Computed values

SiS in Pnma, (100) surface by r²SCAN+rVV10 → work function φ 4.01 eV
B2 ScCd in Pm-3m, (111) surface by r2SCAN meta-GGA → work function φ 3.43 eV
rhombohedral Pr₃Rh₇Pd₂ in R-3m, No. 166, (11-26) slab by r2SCAN meta-GGA → work function φ 3.80 eV
orthorhombic Hf₂Ni₂Si₃ in Cmcm, No. 63, (112) slab, no spin by r2SCAN meta-GGA → work function φ 4.31 eV